Computed values

1. HfO2: polar orthorhombic HfO2 with 1 C and 1 La added, and 1 Hf and 2 O removed, in charge state +1, structure 57befd: r²SCAN ΔE vs. initial structure -0.83 eV
2. BiBeSc₃ (110) in Pm3̄m: r2SCAN+rVV10 surface formation energy 1.3 J/m^2
3. MoS2: monolayer MoS2 with 1 Cl and 1 H added, and 1 S removed, structure 0c5a34: PBEsol ΔE vs. initial structure -0.29 eV
4. Ni₂CaAs₂ (001) in I4/mmm, spin-unpolarized: r2SCAN+rVV10 vacuum work function 2.6 eV
5. Pb6I7Br7 in C2/m: r2SCAN+rVV10 heat of formation -0.8 eV atom⁻¹
6. diyttrium trisulfide in Pnma: r2SCAN+rVV10 calculated E_gap 0.9 eV; vs experiment: Y2S3 (monoclinic, P21/m): band gap 2.58 eV
7. GaTiFe₂ in Fm3̄m: r²SCAN total magnetic moment per atom 0.9 Bohr magnetons per atom
8. Ca2MgTeO6 in R-3: r²SCAN mass per unit volume 4.65 g/cm³, energy above the lowest-energy combination of other phases 21 meV per atom, cohesive energy 5.05 eV atom⁻¹